We ran r2SCAN+rVV10 on Ta(NMe2)5 adsorbed on amorphous Al2O3 with 7.2 F per nm² (coverage 0.45 per nm², intact) (remark: partly dissociated, with a bond stretched by over 18%; one small patch, and a learned potential made the glass; the surface is metastable, as it has a lower form; a bond of the surface opens) and found that its deformation energy of the substrate is 2.09 eV, its energy cost of distorting the adsorbate from its free geometry to its adsorbed geometry is 1.58 eV, its interaction energy of the deformed adsorbate and surface is -5.80 eV and its ΔE_c,nl on adsorption (nonlocal dispersion term) is -0.79 eV. We ran r2SCAN+rVV10 on HBr on fluorinated monoclinic HfO2(001) with F_br at 7.6 nm⁻² (coverage 0.95 per nm², intact) (remark: one of several forms of this termination; the surface is metastable, as it has a lower form; at best metastable, as a reacted form is lower in r2SCAN+rVV10) and found that its deformation energy of the substrate is 0.08 eV, its energy cost of distorting the adsorbate from its free geometry to its adsorbed geometry is 0.00 eV, its interaction energy of the deformed adsorbate and surface is -0.68 eV, its ΔE_c,nl on adsorption (nonlocal dispersion term) is -0.19 eV, its zero-point energy change upon adsorption (ΔZPE) is 0.04 eV and its highest-frequency harmonic mode of the adsorbate is 2542 cm⁻¹. When atomic O adsorbed on a free monolayer of MoS2, with one top S in 16 missing (coverage 0.72 per nm²) is calculated with r2SCAN+rVV10, the deformation energy of the substrate is 0.07 eV, the interaction energy of the deformed adsorbate and surface is -7.22 eV, the ΔE_c,nl on adsorption (nonlocal dispersion term) is -0.13 eV, the zero-point energy change upon adsorption (ΔZPE) is 0.09 eV and the highest-frequency harmonic mode of the adsorbate is 547 cm⁻¹. We ran r2SCAN+rVV10 on atomic Cl adsorbed on bare θ-TaN(0001), ending in Ta (coverage 1.12 per nm²) (remark: the surface is metastable, as it has a lower form) and found that its deformation energy of the substrate is 0.13 eV, its interaction energy of the deformed adsorbate and surface is -5.46 eV, its ΔE_c,nl on adsorption (nonlocal dispersion term) is -0.20 eV, its zero-point energy change upon adsorption (ΔZPE) is 0.04 eV and its highest-frequency harmonic mode of the adsorbate is 301 cm⁻¹. When the SiCl4/β-Mo2N(001) adsorption system, bare surface (coverage 0.69 per nm², intact) is calculated with r2SCAN+rVV10 (remark: partly dissociated, with a bond stretched by over 18%; the surface is metastable, as it has a lower form; at best metastable, as a reacted form is lower in r2SCAN+rVV10), the deformation energy of the substrate is 0.49 eV, the energy cost of distorting the adsorbate from its free geometry to its adsorbed geometry is 5.06 eV, the interaction energy of the deformed adsorbate and surface is -7.85 eV, the ΔE_c,nl on adsorption (nonlocal dispersion term) is -0.62 eV, the zero-point energy change upon adsorption (ΔZPE) is -0.02 eV and the highest-frequency harmonic mode of the adsorbate is 522 cm⁻¹. When NMe3 adsorbed on α-cristobalite SiO2(101) with 4.9 single silanols per nm² (coverage 0.61 per nm², intact) is calculated with r2SCAN+rVV10, the deformation energy of the substrate is 0.32 eV, the energy cost of distorting the adsorbate from its free geometry to its adsorbed geometry is 0.02 eV, the interaction energy of the deformed adsorbate and surface is -1.21 eV and the ΔE_c,nl on adsorption (nonlocal dispersion term) is -0.22 eV. We ran r2SCAN+rVV10 on SiMe3Cl adsorbed on TiN(111), with a full layer of O in the places of the next N, and H on one O in three (coverage 1.08 per nm², intact) (remark: an idealized termination) and found that its deformation energy of the substrate is 0.01 eV, its energy cost of distorting the adsorbate from its free geometry to its adsorbed geometry is 0.02 eV, its interaction energy of the deformed adsorbate and surface is -0.63 eV and its ΔE_c,nl on adsorption (nonlocal dispersion term) is -0.34 eV. We ran r2SCAN+rVV10 on SiMe3(OH) adsorbed on bare RuAl(110) (coverage 1.00 per nm², intact) and found that its deformation energy of the substrate is 0.05 eV, its energy cost of distorting the adsorbate from its free geometry to its adsorbed geometry is 0.05 eV, its interaction energy of the deformed adsorbate and surface is -1.14 eV and its ΔE_c,nl on adsorption (nonlocal dispersion term) is -0.40 eV. We ran r2SCAN+rVV10 on bare Nb(110) with adsorbed AlMe2Cl (coverage 0.81 per nm², intact) (remark: at best metastable, as a reacted form is lower in r2SCAN+rVV10) and found that its deformation energy of the substrate is 0.28 eV, its energy cost of distorting the adsorbate from its free geometry to its adsorbed geometry is 1.39 eV, its interaction energy of the deformed adsorbate and surface is -3.91 eV and its ΔE_c,nl on adsorption (nonlocal dispersion term) is -0.44 eV. We ran r2SCAN+rVV10 on NH2 on the fully Si–OH terminated 4H-SiC(0001) surface (coverage 1.02 per nm², intact) (remark: an idealized termination) and found that its deformation energy of the substrate is 0.21 eV, its energy cost of distorting the adsorbate from its free geometry to its adsorbed geometry is 0.01 eV, its interaction energy of the deformed adsorbate and surface is -0.57 eV, its ΔE_c,nl on adsorption (nonlocal dispersion term) is -0.10 eV, its zero-point energy change upon adsorption (ΔZPE) is 0.10 eV and its highest-frequency harmonic mode of the adsorbate is 3522 cm⁻¹. When C2H2 on the bare ruthenium (0001) surface (coverage 0.99 per nm², intact) is calculated with r2SCAN+rVV10, the deformation energy of the substrate is 0.22 eV, the energy cost of distorting the adsorbate from its free geometry to its adsorbed geometry is 3.49 eV, the interaction energy of the deformed adsorbate and surface is -7.17 eV, the ΔE_c,nl on adsorption (nonlocal dispersion term) is -0.30 eV, the zero-point energy change upon adsorption (ΔZPE) is 0.04 eV and the highest-frequency harmonic mode of the adsorbate is 3079 cm⁻¹. When HfCp2Me2 adsorbed on amorphous Si2N2O with 1.7 NH2, 3.4 OH and 3.4 NH per nm² (coverage 0.85 per nm², intact) is calculated with r2SCAN+rVV10 (remark: one small patch, and a learned potential made the glass; the surface is metastable, as it has a lower form), the deformation energy of the substrate is 0.07 eV, the energy cost of distorting the adsorbate from its free geometry to its adsorbed geometry is 0.08 eV, the interaction energy of the deformed adsorbate and surface is -1.03 eV and the ΔE_c,nl on adsorption (nonlocal dispersion term) is -0.57 eV.